{"compound": "SiH₂I₂* → SiHI₂* + H* step on a RhSi(011) surface (MnP type, b < a < c) terminated by Si and precovered with 12.6 Si atoms per nm²", "system": "1.58 nm² cell", "method": "rev-vdW-DF2", "remark": "the search may have missed a lower arrangement of the layer", "Si-H separation at the saddle point for the dissociating bond [Å]": 1.58, "imaginary frequency of the transition state (magnitude, rigid slab) [cm-1]": 93, "net Bader charge on the adsorbate in the activated complex [e]": -0.28, "ΔZPE‡ (forward) [eV]": -0.06}
{"compound": "SiHCl₃(ads) → SiCl₃(ads) + H(ads) on acac-precovered (1.9 nm⁻²) Ni/Si-terminated NiSi(111)", "system": "1.54 nm² cell, acac: acetylacetonate", "method": "rev-vdW-DF2", "Si-H separation at the saddle point for the dissociating bond [Å]": 1.57, "imaginary frequency of the transition state (magnitude, rigid slab) [cm-1]": 99, "net Bader charge on the adsorbate in the activated complex [e]": -0.13, "ΔZPE‡ (forward) [eV]": -0.04}